Calculated properties

r2SCAN+rVV10 gives the Sr-Au-Pb compound Sr2Au3Pb [R-3m, No. 166] (at the lattice parameters of Sr2Au3Ge) (remark: doubtful) a density of states within about 0.2 eV of the Fermi level of 0.370 states/eV per atom.